ordered Ga0.25Al0.75As0.25P0.25Sb0.5 (Cm, #8) by DFT (r2SCAN) -> isotropic aggregate VP 5.375 km s⁻¹, polycrystalline transverse sound velocity 3.104 km s⁻¹, Debye temperature (elastic) 349.6 K
YLuAu6 (Pmm2) by hybrid DFT (HSE06) -> isotropic aggregate VP 3.203 km s⁻¹, polycrystalline transverse sound velocity 1.478 km s⁻¹, Debye temperature (elastic) 184.1 K
CuCo3Nb2 (Ama2, #40) by DFT (PBEsol) -> isotropic aggregate VP 6.187 km s⁻¹, polycrystalline transverse sound velocity 3.191 km s⁻¹, Debye temperature (elastic) 458.5 K
PbAlO3 (Pm-3m) by MACE-MPA-0 (machine-learned potential) -> isotropic aggregate VP 5.154 km s⁻¹, polycrystalline transverse sound velocity 2.782 km s⁻¹, Debye temperature (elastic) 411.7 K
BFN (Fm-3m, #225) by CHGNet 0.3.0 (machine-learned potential) (remark: not the ground state) -> isotropic aggregate VP 5.701 km s⁻¹, polycrystalline transverse sound velocity 2.952 km s⁻¹, Debye temperature (elastic) 409.4 K
Ni4Co8PdPt3 (P3m1) by DFT (PBEsol) -> isotropic aggregate VP 5.569 km s⁻¹, polycrystalline transverse sound velocity 2.948 km s⁻¹, Debye temperature (elastic) 430.5 K
BiZr (P213, #198) by PET-OMAD-S (machine-learned potential) -> isotropic aggregate VP 3.754 km s⁻¹, polycrystalline transverse sound velocity 1.996 km s⁻¹, Debye temperature (elastic) 230.9 K
RaTe (Fm-3m) by PET-MAD-S 1.6 (machine-learned potential) -> isotropic aggregate VP 2.578 km s⁻¹, polycrystalline transverse sound velocity 1.494 km s⁻¹, Debye temperature (elastic) 135.7 K